Calculated properties

| crystal | space group | theory | result |
|---|---|---|---|
| Ta2CrSi6 | C222, No. 21 | r²SCAN | magnitude of m_s(Cr) with SOC 1.43 μB |
| Ca2Fe3Sb(PO4)6 | R3, No. 146 | r2SCAN+U | magnitude of m_s(Fe) with SOC 4.04 μB; spin contribution to the total magnetic moment with SOC 5.00 μB per formula unit |
| Li2Pb2NpO6 | P-3, No. 147 | r2SCAN+rVV10 | magnitude of m_s(Np) with SOC 0.95 μB; spin contribution to the total magnetic moment with SOC 0.95 μB per formula unit |
| Cs2KMnI6 | P-3m1 | r2SCAN+U+rVV10 | magnitude of m_s(Mn) with SOC 4.44 μB; spin contribution to the total magnetic moment with SOC 4.06 μB per formula unit |
| KEuHgBi | F-43m, No. 216 | r2SCAN+rVV10 | magnitude of m_s(Eu) with SOC 6.91 μB; spin contribution to the total magnetic moment with SOC 6.99 μB per formula unit |
| Ba2NpTiO6 | Fm-3m, No. 225 | r2SCAN+U | magnitude of m_s(Np) with SOC 2.43 μB |
| Mn6SbO12 | R-3, No. 148 | r2SCAN+U | magnitude of m_s(Mn) with SOC 3.32 μB; spin contribution to the total magnetic moment with SOC 22.99 μB per formula unit |
| PbFeNpO6 | P-31c, No. 163 | r2SCAN+U | magnitude of m_s(Fe) with SOC 3.96 μB |
| PuFe2Si2 | C2/m, No. 12 | r²SCAN | magnitude of m_s(Pu) with SOC 4.53 μB; magnitude of m_s(Fe) with SOC 2.38 μB |
| GdNiSb | F-43m | r²SCAN | magnitude of m_s(Gd) with SOC 7.00 μB |
| Yb2O2S | P-3m1, No. 164 | r²SCAN | magnitude of m_s(Yb) with SOC 0.82 μB |
| RbGeVI6 | P312, No. 149 | r2SCAN+U+rVV10 | magnitude of m_s(V) with SOC 2.07 μB; spin contribution to the total magnetic moment with SOC 2.02 μB per formula unit |
| Li3Ce2PuS6 | C2/m, No. 12 | r²SCAN | magnitude of m_s(Ce) with SOC 0.99 μB; magnitude of m_s(Pu) with SOC 4.52 μB; spin contribution to the total magnetic moment with SOC 6.83 μB per formula unit |
| Ga2PaBr6 | R-3, No. 148 | r2SCAN+rVV10 | magnitude of m_s(Pa) with SOC 0.88 μB; spin contribution to the total magnetic moment with SOC 0.94 μB per formula unit |
| CsLiPaS3 | Cmcm, No. 63 | r2SCAN+rVV10 | magnitude of m_s(Pa) with SOC 0.85 μB |
| Hf2ZrGa2 | P4/mbm, No. 127 | r²SCAN | magnitude of m_s(Zr) with SOC 0.47 μB |
| CsLiNpCl6 | P-31c, No. 163 | r2SCAN+rVV10 | magnitude of m_s(Np) with SOC 2.72 μB; spin contribution to the total magnetic moment with SOC 2.87 μB per formula unit |
| CmIn | P4/mmm, No. 123 | r²SCAN | magnitude of the Cm spin magnetic moment with spin-orbit coupling 7.06 μB |
| ScPaBr6 | C2/m | r2SCAN+rVV10 | magnitude of m_s(Sc) with SOC 0.38 μB; magnitude of m_s(Pa) with SOC 1.19 μB |
| Cs2LiHfSb2 | Ibam, No. 72 | r2SCAN+rVV10 | magnitude of m_s(Hf) with SOC 0.52 μB |
| U2Ta3Ge4 | Pnma, No. 62 | r²SCAN | magnitude of m_s(U) with SOC 1.99 μB |
| double perovskite Ba2NiWO6 | - | r2SCAN+U | magnitude of m_s(Ni) with SOC 1.73 μB |
| HfTiSb | Pnma, No. 62 | r²SCAN | magnitude of m_s(Ti) with SOC 0.56 μB |
| Eu3Lu2Sb3O14 | R-3m, No. 166 | r²SCAN | magnitude of m_s(Eu) with SOC 6.40 μB; spin contribution to the total magnetic moment with SOC 19.89 μB per formula unit |